Simulation summary

Compound & Symmetry & Theory & Result \\
\hline
C19H52Br & Pmm2 & r²SCAN+rVV10 & electron mean free path–resistivity product λρ_0 99.8 10⁻¹⁶ Ω m²; best-axis resistivity scaling figure of merit ρ$_0$ × λ 46.4 10⁻¹⁶ Ω m²; spin polarization P of the electric current (P < 0 for minority spin) 0.00 % \\
CsCl-type ScIr & - & PBEsol & electron mean free path–resistivity product λρ_0 25.1 10⁻¹⁶ Ω m²; best-axis resistivity scaling figure of merit ρ$_0$ × λ 25.1 10⁻¹⁶ Ω m²; ρλ figure of merit along the least favorable axis 25.1 10⁻¹⁶ Ω m²; spin polarization P of the electric current (P < 0 for minority spin) 0.00 % \\
SrCaNi2H6 & Fm-3m & r2SCAN & electron mean free path–resistivity product λρ_0 13.9 10⁻¹⁶ Ω m²; best-axis resistivity scaling figure of merit ρ$_0$ × λ 13.9 10⁻¹⁶ Ω m²; ρλ figure of merit along the least favorable axis 13.9 10⁻¹⁶ Ω m²; spin polarization P of the electric current (P < 0 for minority spin) 0.00 % \\
Mg$_7$Si$_2$B$_{10}$ & #31 & r2SCAN & electron mean free path–resistivity product λρ_0 20.9 10⁻¹⁶ Ω m²; best-axis resistivity scaling figure of merit ρ$_0$ × λ 11.8 10⁻¹⁶ Ω m²; ρλ figure of merit along the least favorable axis 103.6 10⁻¹⁶ Ω m²; spin polarization P of the electric current (P < 0 for minority spin) 0.00 % \\
HfTiB4 & P6/mmm & r2SCAN & electron mean free path–resistivity product λρ_0 22.2 10⁻¹⁶ Ω m²; best-axis resistivity scaling figure of merit ρ$_0$ × λ 19.9 10⁻¹⁶ Ω m²; ρλ figure of merit along the least favorable axis 28.9 10⁻¹⁶ Ω m²; spin polarization P of the electric current (P < 0 for minority spin) 0.00 % \\
La$_2$BiTe$_3$ & #115 & r²SCAN+rVV10 & electron mean free path–resistivity product λρ_0 29.6 10⁻¹⁶ Ω m²; best-axis resistivity scaling figure of merit ρ$_0$ × λ 19.9 10⁻¹⁶ Ω m²; spin polarization P of the electric current (P < 0 for minority spin) 0.00 % \\
NbMnCo$_2$ & #225 & r2SCAN & electron mean free path–resistivity product λρ_0 13.8 10⁻¹⁶ Ω m²; best-axis resistivity scaling figure of merit ρ$_0$ × λ 13.8 10⁻¹⁶ Ω m²; ρλ figure of merit along the least favorable axis 13.8 10⁻¹⁶ Ω m²; spin polarization P of the electric current (P < 0 for minority spin) 81 % \\
K2MgSb & P4/nmm & r2SCAN & electron mean free path–resistivity product λρ_0 61.0 10⁻¹⁶ Ω m²; best-axis resistivity scaling figure of merit ρ$_0$ × λ 41.8 10⁻¹⁶ Ω m²; ρλ figure of merit along the least favorable axis 743.6 10⁻¹⁶ Ω m²; spin polarization P of the electric current (P < 0 for minority spin) 11 % \\
Sr$_7$Bi$_2$F$_{10}$ & #139 & r2SCAN & electron mean free path–resistivity product λρ_0 46.1 10⁻¹⁶ Ω m²; best-axis resistivity scaling figure of merit ρ$_0$ × λ 30.7 10⁻¹⁶ Ω m²; spin polarization P of the electric current (P < 0 for minority spin) 0.00 % \\
AgPdAl$_2$O$_4$ & #166 & r2SCAN & electron mean free path–resistivity product λρ_0 48.2 10⁻¹⁶ Ω m²; best-axis resistivity scaling figure of merit ρ$_0$ × λ 32.2 10⁻¹⁶ Ω m²; spin polarization P of the electric current (P < 0 for minority spin) 0.00 % \\
RhTe$_2$ & #62 & PBEsol & electron mean free path–resistivity product λρ_0 34.6 10⁻¹⁶ Ω m²; best-axis resistivity scaling figure of merit ρ$_0$ × λ 20.0 10⁻¹⁶ Ω m²; ρλ figure of merit along the least favorable axis 74.5 10⁻¹⁶ Ω m²; spin polarization P of the electric current (P < 0 for minority spin) 0.00 % \\
Hf4NH5 & R3m & r2SCAN & electron mean free path–resistivity product λρ_0 20.0 10⁻¹⁶ Ω m²; best-axis resistivity scaling figure of merit ρ$_0$ × λ 18.6 10⁻¹⁶ Ω m²; ρλ figure of merit along the least favorable axis 20.8 10⁻¹⁶ Ω m²; spin polarization P of the electric current (P < 0 for minority spin) 0.00 % \\
Th$_2$CH$_2$ & #164 & r²SCAN+D4 & electron mean free path–resistivity product λρ_0 23.2 10⁻¹⁶ Ω m²; best-axis resistivity scaling figure of merit ρ$_0$ × λ 20.1 10⁻¹⁶ Ω m²; ρλ figure of merit along the least favorable axis 25.2 10⁻¹⁶ Ω m²; spin polarization P of the electric current (P < 0 for minority spin) 0.00 % \\
Mn$_2$NTe & #129 & r2SCAN & electron mean free path–resistivity product λρ_0 32.0 10⁻¹⁶ Ω m²; best-axis resistivity scaling figure of merit ρ$_0$ × λ 21.5 10⁻¹⁶ Ω m²; spin polarization P of the electric current (P < 0 for minority spin) -5 % \\
Pr$_{22}$ThOs$_7$Tl$_4$ & #186 & r2SCAN & electron mean free path–resistivity product λρ_0 71.8 10⁻¹⁶ Ω m²; best-axis resistivity scaling figure of merit ρ$_0$ × λ 54.1 10⁻¹⁶ Ω m²; ρλ figure of merit along the least favorable axis 85.9 10⁻¹⁶ Ω m²; spin polarization P of the electric current (P < 0 for minority spin) 0.00 % \\
Ca$_5$SnGeTe$_3$ & #38 & r2SCAN & electron mean free path–resistivity product λρ_0 108.0 10⁻¹⁶ Ω m²; best-axis resistivity scaling figure of merit ρ$_0$ × λ 82.6 10⁻¹⁶ Ω m²; ρλ figure of merit along the least favorable axis 160.1 10⁻¹⁶ Ω m²; spin polarization P of the electric current (P < 0 for minority spin) 0.00 % \\
Bi$_9$Sb$_4$As$_3$ & #166 & r²SCAN+rVV10 & electron mean free path–resistivity product λρ_0 36.9 10⁻¹⁶ Ω m²; best-axis resistivity scaling figure of merit ρ$_0$ × λ 35.7 10⁻¹⁶ Ω m²; ρλ figure of merit along the least favorable axis 39.4 10⁻¹⁶ Ω m²; spin polarization P of the electric current (P < 0 for minority spin) 0.00 % \\
ThCr2Si2-type LaNi$_2$As$_2$ & - & r2SCAN & electron mean free path–resistivity product λρ_0 13.9 10⁻¹⁶ Ω m²; best-axis resistivity scaling figure of merit ρ$_0$ × λ 12.2 10⁻¹⁶ Ω m²; ρλ figure of merit along the least favorable axis 14.9 10⁻¹⁶ Ω m²; spin polarization P of the electric current (P < 0 for minority spin) 0.00 % \\
Ti$_9$Ge$_7$ & #121 & r2SCAN & electron mean free path–resistivity product λρ_0 34.3 10⁻¹⁶ Ω m²; best-axis resistivity scaling figure of merit ρ$_0$ × λ 19.5 10⁻¹⁶ Ω m²; ρλ figure of merit along the least favorable axis 55.1 10⁻¹⁶ Ω m²; spin polarization P of the electric current (P < 0 for minority spin) 0.00 % \\